Computed values

| crystal | space group | case | theory | electron affinity (EA) [eV] |
|---|---|---|---|---|
| (1 0 0) Al$_3$PAs$_2$ surface | I-4m2, no. 119 | 9.9 Å slab | GGA-PBEsol | 4.71 |